Calculated properties

Within r²SCAN+rVV10, the reaction Si-O + HCl → Si-Cl + H-O of one molecule with one Si-O bond in low-density a-SiO$_{2}$ (at one 1.64 Å bond picked for a low product, with the attacked Si bonded to 4 O, and the leaving O to 2 Si at an angle of 134° to the bond) (remark: the glass is a bond-switching model; rough, as the saddle's unstable mode wasn't resolved) is found to have a zero-point energy (ZPE) contribution to the transition state energy, referenced to the isolated molecule and the empty glass of 0.09 eV.